Simulation summary

## SrGa2GeO6 [C2/c, No. 15]
r2SCAN shifted to the HSE06 gap results
direct-transition absorption onset at α = 1 × 10⁴ cm⁻¹: 4.51 eV
calculated energy difference ΔE (absorption onset minus band gap): 0.21 eV
direct-transition absorption onset at α = 10 × 10⁴ cm⁻¹: 5.56 eV
α_dir(589 nm): 0.00 per μm
theoretical maximum power conversion efficiency of a 0.5 μm thick solar cell from direct absorption: 0.0 %

## Na4MgGe2S6 [C2]
r2SCAN results
energy above the convex hull: 0.0 meV per atom
cohesion energy: 3.57 eV atom⁻¹
density ρ: 2.73 g/cc

## La12ZnSi5 [Immm]
r2SCAN results
unscreened Drude plasma energy: 1.69 eV
lowest bare plasma energy over all polarisations: 1.44 eV
lowest-energy plasmon: 12.25 eV
Q_LSP (−ε′/ε″) at 633 nm: 0.13
percentage of solar radiation absorbed by an opaque slab: 41 %
luminous transmittance of a 10 nm thick film: 23 %

## Y5TiAs6 [C2/m, No. 12]
r2SCAN results
intensity reflection coefficient at 450 nm: 40 %
intensity reflection coefficient at 550 nm: 39 %
intensity reflection coefficient at 633 nm: 40 %
intensity reflection coefficient at 650 nm: 40 %

## SrGa2Si2O8 [P2_1/c, No. 14]
r2SCAN results
elastic tensor component C44: 48.4 GPa
elastic tensor component C55: 30.3 GPa
elastic tensor component C66: 40.8 GPa
elastic tensor component C15: -5.5 GPa
elastic tensor component C25: -3.9 GPa
elastic tensor component C35: 1.7 GPa

## Zn2Mn3O8 [C2/m, No. 12]
r2SCAN+U results
B/G: 3.02
longitudinal sound velocity: 6.67 km s⁻¹
transverse sound velocity: 3.20 km s⁻¹
average sound speed v_avg: 3.60 km s⁻¹
θD: 493 K
minimum lattice thermal conductivity: 1.5 W/mK

## Sr2NF (strontium nitride fluoride) [R3m, No. 160]
r2SCAN shifted to the HSE06 gap results
no(589 nm): 2.27
refractive index at 589 nm for light polarized along c: 2.16

## Zn3Fe8GaO16 [Pm]
HSE06 results
calculated electronic band gap: 0.52 eV